{"formula": "rutile SnO2", "sg": "P42/mnm", "case": "interstitial Na diffusion, path: the lowest for long-range travel along one line, charge +1", "xc": "PBEsol", "remark": "not checked against measurements", "migration barrier [eV]": 0.23, "migration volume (positive if pressure raises the barrier) [Å³]": 1.1, "slope of the migration barrier with tensile biaxial strain in the (001) plane [meV/%]": -27, "slope of the migration barrier with tensile strain under uniaxial stress along [100] [meV/%]": -5}
{"formula": "Si3N4", "sg": "P63/m", "case": "β-Si3N4 structure, uniaxial strain perpendicular to (11-20), in-plane lattice parameters fixed", "xc": "HSE06 on r²SCAN geometries", "remark": "on a coarse k-mesh that may miss the band edges", "band gap (at r2SCAN's highest stress) [eV]": 2.62}
{"formula": "zinc-blende Si0.5Ge0.5", "case": "P substitutional on Si complexed with an interstitial H atom (P_Si–H_i), an ordered alloy, charge +1, spin 1/2, about C3v symmetry, nucleus: Ge with 4 Si at 2.39 to 2.40 Å, 8.27 Å from the atom with the most spin, mean of 3 alike", "xc": "HSE06", "remark": "this charge is never the stable one", "net spin on the atom (in its Voronoi cell) [electrons]": 0.007, "net s spin on the atom (in its PAW sphere) [electrons]": 0.002, "net p spin on the atom (in its PAW sphere) [electrons]": 0.002}
{"formula": "bare molybdenum(110)", "case": "reaction [C4H10O3P]* + Ru(tmm)(CO)3 → [C4H10O3P]Ru(tmm)(CO)2* + CO (Ru(tmm)(CO)3 = tricarbonyl(trimethylenemethane)ruthenium) at a full inhibitor layer of butylphosphonic acid (bound by BuPO3H2 → PC4H10O3* + ½ H2; 5.9 per nm²), supercell area of 1.54 nm²", "xc": "optB88-vdW//r²SCAN+rVV10", "remark": "not checked against measurements; from a constrained structure, not a true saddle", "transition-state energy (relative to the separated reactants) [eV]": 7.03, "activation barrier (from the adsorbed state) [eV]": 7.47}
{"formula": "a-SiO2 (4.1 OH/nm²)", "case": "reaction O-[C2H6ClSi]* + Hf(NMe2)4 → O-Hf(NMe2)3* + [C2H6ClSi]NMe2 (Hf(NMe2)4 = tetrakis(dimethylamido)hafnium) at a full inhibitor layer of dichlorodimethylsilane (bound by SiMe2Cl2 + H* → SiC2H6Cl* + HCl; 2.8 per nm²), less one molecule per cell,, supercell area of 1.45 nm²", "xc": "HSE06-D3(BJ)//r²SCAN+rVV10", "remark": "not checked against measurements; from a constrained structure, not a true saddle; one patch of a glass that a learned potential made; the slab has a lower form; the true top may be higher", "transition-state energy (relative to the separated reactants) [eV]": 0.03, "activation barrier (from the adsorbed state) [eV]": 0.93}
{"formula": "amorphous In-Ga oxide (In:Ga = 1:1)", "case": "O atom (bonded to 2 In and 1 Ga at 1.84 to 2.14 Å) (the higher in coupling of 2 such), defect-free, quenched sample 2", "xc": "r²SCAN with semicore states", "remark": "such values missed their lab check; a learned potential made the glass", "quadrupole coupling C_Q of ¹⁷O [MHz]": 4.66}
{"formula": "wurtzite ZnO with Mg on 16.7% of the cation sites", "case": "(0001) film at +2% biaxial strain, one quasi-random Zn40Mg8O48 cell", "xc": "PBEsol", "remark": "not checked against measurements", "longitudinal sound speed along c at open circuit [km/s]": 6.10}
{"formula": "polar orthorhombic (Pca21) Hf0.5Zr0.5O2 with Te on 6.25% of the cation sites", "case": "unstressed, disorder represented by a single Hf15Zr15Te2O64 quasirandom cell", "xc": "r²SCAN+rVV10", "density [g/cm³]": 8.168, "effective polar phonon frequency [cm-1]": 304}